Simulation summary

Calculations on the reaction MoO2Cl2 → MoO2Cl* + Cl* (dissociative adsorption) on Si(100)-p(2×2) with tilted dimers and no adsorbates (1.18 nm² surface cell) with r2SCAN+rVV10 yield a d(Mo-Si) of the new bond, product of 2.50 Å and a d(Cl-Si) of the new bond, product of 2.07 Å.